Calculated properties

When Li on Ti's site in Ti2AlN (P63/mmc) is calculated with r2SCAN, the partial charge on lithium from Bader analysis is 0.86 e, the Li magnetic moment is 0 μ_B, the relaxation volume is 0.8 Å³ and the shortest lithium-nitrogen distance is 2.09 Å.